Computed values

Q: What does ωB97M-V//r2SCAN+rVV10 give for the reaction O-H* + MoO2Cl2 → O-MoO2Cl* + HCl at a full inhibitor layer of butylamine (bound by BuNH2 + OH* → C4H10N* + H2O; 3.6 per nm²), less one molecule per cell, on amorphous Al<sub>2</sub>O<sub>3</sub> surface with an OH density of 7.2 nm⁻² (1.11 nm² cell) (remark: not checked against measurements; one patch of a glass that a learned potential made; the separated products may be too high; the slab has a lower form)?
A: The E(separated products) − E(separated reactants) is -0.47 eV.

Q: What does r2SCAN-D4//ωB97X-D3(BJ) give for the gas-phase EI fragmentation pathway WBr3 + e⁻ → WBr2 + Br⁺ + 2e⁻ (remark: not checked against measurements)?
A: The thermodynamic threshold (T = 0 K) is 15.71 eV.

Q: What does optB88-vdW//r2SCAN+rVV10 give for the reaction [C2H5S]* + Hf(NMe2)4 → NMe2* + [C2H5S]Hf(NMe2)3 (Hf(NMe2)4 = tetrakis(dimethylamido)hafnium) at a full inhibitor layer of diethyl sulfide (bound by Et2S → C2H5S* + C2H5*; 2.5 per nm²), less one molecule per cell, on clean Ru(0001) (1.57 nm² cell) (remark: not checked against measurements)?
A: The E(separated products) − E(separated reactants) is 1.17 eV.

Task: estimate the DLPNO-CCSD(T)/CBS//B3LYP-D4 plus ωB97M-V/SMD solvation result for the aqueous cleavage of the Si-O bond of SiH2(SiH3)-OH (a cluster model of silicon) by F⁻ (3 further explicit waters, etchant at 1 mol/L, associative path) (remark: this method missed its lab check; the change with temperature is unreliable; rough, as its top isn't a saddle).
Answer: log10 of the per-bond transition state theory rate in s⁻¹ at 80 °C in 1 M etchant -1.1

Task: estimate the rev-vdW-DF2 result for Ti(CH<sub>3</sub>CH(CH<sub>3</sub>)O)4(ads) on Al<sub>3</sub>Ti(110) (Al termination).
Answer: nearest-neighbour distance from adsorbate Ti to surface Ti 2.77 Å, shortest Ti–Al bond length between adsorbate and surface 2.89 Å, shortest O–Al bond length between adsorbate and surface 1.88 Å, carbon–carbon bond length in the adsorbate 1.52 Å, d<sub>max</sub>(Ti-O) within the adsorbate 2.06 Å and C–O bond distance in the adsorbate 1.45 Å

Task: estimate the PBEsol on rescaled r2SCAN geometries result for a freestanding 0.9-nm-thick (0001)-oriented thin film of Pd<sub>2</sub>Si (palladium silicide) (P-62m) (5 atomic layers, both faces Pd/Si-terminated and cut 1.75 Å above the next Pd/Si layer, 300 K, current along [1-100]) (remark: not checked against measurements).
Answer: ballistic conductance per unit width for a Fermi level shift of -0.2 eV 4.35 G₀/nm, ballistic conductance per unit width for a Fermi level shift of -0.1 eV 3.46 G₀/nm, ballistic conductance per unit width for a Fermi level shift of +0.1 eV 4.28 G₀/nm and ballistic conductance per unit width for a Fermi level shift of +0.2 eV 4.46 G₀/nm

Task: estimate the r2SCAN molecular dynamics result for one impact of a neutral 48 eV Ar atom on graphite(0001) (incident along the normal, on a line that passes 0.70 Å from C at the top and 0.72 Å from C at the top, slab at 0 K, depths below the host's highest atom, negative above it) (remark: one trajectory, not a mean).
Answer: E<sub>k</sub>(projectile) at t = 0.9 fs 48.02 eV, E<sub>k</sub>(projectile) at t = 5.1 fs 47.67 eV, E<sub>k</sub>(projectile) at t = 9.4 fs 44.87 eV, E<sub>k</sub>(projectile) at t = 14.1 fs 33.43 eV, E<sub>k</sub>(projectile) at t = 17.3 fs 21.27 eV and E<sub>k</sub>(projectile) at t = 21.5 fs 9.80 eV

Task: estimate the r2SCAN result for NaAuGe (Imm2) (r2SCAN structure, axes a < b < c).
Answer: Fermi velocity averaged over the Fermi surface 8.44 ×10⁵ m/s